DFT results

* α-Al2O3 [R-3c, no. 167], interstitial Al (Al_i), defect charge of -1: DFT (r2SCAN) (remark: such values missed their lab check, which had only other elements) initial-state Al 2p binding-energy shift from the perfect crystal (one atom 2.9 Å from the defect's centre) -0.25 eV, initial-state Al 2p binding-energy shift from the perfect crystal (one atom 3.2 Å from the defect's centre) -0.34 eV
* wurtzite AlN, Ga-O pair (GaAl–ON), defect charge of -1: DFT (r2SCAN) (remark: such values missed their lab check, which had only other elements) initial-state Al 2p binding-energy shift from the perfect crystal (one atom 2.0 Å from the defect's centre) -0.15 eV, initial-state Al 2p binding-energy shift from the perfect crystal (one atom 2.1 Å from the defect's centre) -0.14 eV, initial-state Al 2p binding-energy shift from the perfect crystal (one atom 2.3 Å from the defect's centre) -0.33 eV, initial-state Al 2p binding-energy shift from the perfect crystal (one atom 2.9 Å from the defect's centre) -0.46 eV, initial-state Al 2p binding-energy shift from the perfect crystal (mean over 3 atoms 4.0 Å from the defect's centre) -0.35 eV, initial-state Al 2p binding-energy shift from the perfect crystal (mean over 2 atoms 4.1 Å from the defect's centre) -0.64 eV